Calculated properties

When the (11-20) surface of CoAgAl4 in R-3m (8.3 Å film) is calculated with r²SCAN, the DOS within ~0.2 eV of EF is 0.491 states/eV per atom.